crystal & symmetry & system & method & result \\
\hline
rhombohedral Y2Rh3Cu & R-3m, #166 & - & hybrid DFT (HSE06) & energy of formation -0.73 eV per atom \\
monoclinic BaAgI3(0 0 1) surface & C2/m, #12 & 10.2 Å film & hybrid DFT (HSE06) & theoretical band gap 4.02 eV \\
tetragonal Nb4GaSb2(1 0 1) surface & I4/mcm, #140 & 4.5 Å film & DFT (r2SCAN) & work function 4.46 eV \\
tetragonal EuAu2Ge2(1 0 0) surface & I4/mmm, #139 & 6.6 Å film & hybrid DFT (HSE06) & theoretical band gap 0.00 eV \\